First-principles data

Formula & Space group & Functional & Remark & Result \\
\hline
Lu2TaNbN4O2 & Pm & LAK & doubtful: it includes the strain energy of another functional's geometry & formation energy per atom -2.08 eV per atom \\
ScMnC2 & P4/nmm & WC & - & near-Fermi-level density of states (DOS, window half-width ≈ 0.2 eV) 0.574 states/eV per atom; spin polarisation near the Fermi level 8.87 %; largest single-site spin moment (m_max) 0.999 μB \\